{"compound": "Sc3InGaN5", "space_group": "Imm2", "system": "(010) surface, 4.5 Å film", "method": "DFT-r2SCAN", "EA [eV]": 2.57}